Simulation summary

r²SCAN+rVV10 predicts that a loss peak (mostly the O-H stretch of hydrogen-bonded OH bonded to Si) in the infrared difference spectrum (after less before, reacting groups only, field normal to the surface, 20 cm-1 line width) of the step O-H* + O-Ru(C5H5)* → (O)2Ru* + CpH (earlier: RuCp2 binds at O-H and loses Cp as CpH) on amorphous SiO2 with 4.1 OH/nm² (A_cell = 1.5 nm²) (remark: such values missed their lab check in r2SCAN+rVV10; one small patch, and a learned potential made the glass; the product may have lower forms) has a harmonic vibrational frequency of 3510 cm-1.
rev-vdW-DF2 gives the band of the symmetric N-H stretch of weakly hydrogen-bonded NH2 bonded to Hf and Si (one mode per cell) at the reacting site before the step N-HfCl2(NH2)* + NH3 → N-HfCl(NH2)2* + HCl (earlier: HfCl4 binds at N-H and loses Cl as HCl, then NH3 replaces the grafted group's Cl with NH2, releasing HCl) on (0001) surface of β-Si3N4 bearing 6.0 NH2 and 6.0 NH per square nanometer (A_cell = 1.5 nm²) (remark: such values missed their lab check in r2SCAN+rVV10) a harmonic vibrational frequency of 3380 cm-1.
rev-vdW-DF2 predicts that the band of the bend of CH bonded to two C and Co (mixed with the C-C stretch of CH bonded to two C and Co; the 4th highest in wavenumber of 6 such; 2 modes per cell) at the reacting site after the step CoCp(CO)2 → Co(C5H5)(CO)* + CO* on bare Mo(110) (1.1 nm² cell) (remark: such values missed their lab check in r2SCAN+rVV10; the product may have lower forms) has a mean harmonic wavenumber weighted by IR intensity of 976 cm-1.
PBEsol at r²SCAN's lattice predicts that the (O_N–Sn_Ga) defect complex in wurtzite gallium(III) nitride (P6_3mc, no. 186) (charge 0, Cs symmetry, local vibrational mode: the only one, in a phonon gap) (remark: its lab check passed, but had no case like this) has a harmonic frequency of 342 cm-1.
r2SCAN predicts that the (Hf_Al–Si_Al) defect complex in wurtzite aluminum nitride (charge 0, C1 symmetry, local vibrational mode: the only one, mostly of atoms other than the defect's Si, in a phonon gap) (remark: its lab check passed, but had no case like this) has a harmonic frequency of 599 cm-1 and a harmonic wavenumber for ²⁸Si → ³⁰Si isotopic substitution at the Si atom of the defect of 598 cm-1.
PBEsol gives the band of the symmetric As-H stretch of AsH2 bonded to Ge (one mode per cell) at the reacting site after the step AsH3(g) → AsH2* + H* (at the two atoms of one dimer (bare Ge and bare Ge)) on bare germanium (001) surface with a 2×1 reconstruction (A_cell = 2.6 nm²) (remark: the product may have lower forms) a harmonic vibrational frequency of 2054 cm-1.
PBEsol gives the band of the symmetric N-C stretch of CH3 bonded to N (2 modes per cell) at the reacting site after the step Si-H* + HfCp(NMe2)3 → Si-Hf(C5H5)(NMe2)2* + HNMe2 on Si(100)-(2×1), with one H on each dimer atom (1.2 nm² cell) (remark: the product may have lower forms) a mean harmonic wavenumber weighted by IR intensity of 949 cm-1.
rev-vdW-DF2 gives the band of the umbrella of CH3 bonded to Sn (2 modes per cell) at the reacting site after the step O-SnMe3* + H2O → O-SnMe2(OH)* + CH4 (earlier: SnMe4 binds at O-H and loses Me as CH4) on amorphous InGaZnO4 with 6.9 OH/nm² (A_cell = 1.2 nm²) (remark: such values missed their lab check in r2SCAN+rVV10; one small patch, and a learned potential made the glass; the product may have lower forms) a mean harmonic wavenumber weighted by IR intensity of 1167 cm-1.
PBEsol gives the band of the in-plane vibration of H bonded to three Ru (the higher in wavenumber of 2 such; one mode per cell) at the reacting site after the step NMe2* → MeN=CH2* + H* (earlier: NMe2 is adsorbed alone) on Ru(0001) with no preadsorbed species (A_cell = 1.0 nm²) (remark: such values missed their lab check in r2SCAN+rVV10; the product may have lower forms) a harmonic vibrational frequency of 874 cm-1.
r²SCAN+rVV10 gives the band of the Hf-Cl stretch of Cl bonded to Hf (mixed with the antisymmetric Hf-O stretch of OH bonded to two Hf; Hf-O stretch of OH bonded to two Hf; 2 modes per cell) at the reacting site before the step O-H* + O-HfCl3* → (O)2HfCl2* + HCl (earlier: HfCl4 binds at O-H and loses Cl as HCl) on amorphous HfO2 with 6.7 OH/nm² (A_cell = 1.2 nm²) (remark: such values missed their lab check in r2SCAN+rVV10; one small patch, and a learned potential made the glass; less sure, as it couples to atoms that were held) a mean harmonic wavenumber weighted by IR intensity of 371 cm-1 and a ν̃_harm with H replaced by ²H of 355 cm-1.
rev-vdW-DF2 gives the band of the bend of OH bonded to three Al (the lower in wavenumber of 2 such; one mode per cell) at the reacting site before the step O-H* + HfCl4 → O-HfCl3* + HCl on amorphous Al2O3 with 7.2 OH/nm² (A_cell = 1.1 nm²) (remark: such values missed their lab check in r2SCAN+rVV10; one small patch, and a learned potential made the glass; other bonds also changed, which the equation doesn't show) a harmonic vibrational frequency of 1119 cm-1.
r²SCAN+rVV10 gives a loss peak (mostly the wag of CH2 bonded to C and two Rh) in the infrared difference spectrum (after less before, reacting groups only, field normal to the surface, 20 cm-1 line width) of the step Et* + H* → C2H6 (earlier: C2H6 dissociates at a bond to H) on Rh(111) with no preadsorbed species (A_cell = 1.0 nm²) (remark: such values missed their lab check in r2SCAN+rVV10; the product may have lower forms) a harmonic vibrational frequency of 1225 cm-1.
r²SCAN+rVV10 gives the band of the symmetric Ir-C stretch of C bonded to three Ir and O (mixed with the skeletal bend at Ir bonded to C and 9 Ir; skeletal bend at Ir bonded to C, Co and 9 Ir; one mode per cell) at the reacting site after the step CoCp(CO)2 → Co(C5H5)(CO)* + CO* on bare Ir(111) (1.0 nm² cell) (remark: such values missed their lab check in r2SCAN+rVV10; the product may have lower forms) a harmonic vibrational frequency of 402 cm-1 and a ν̃_harm with H replaced by ²H of 404 cm-1.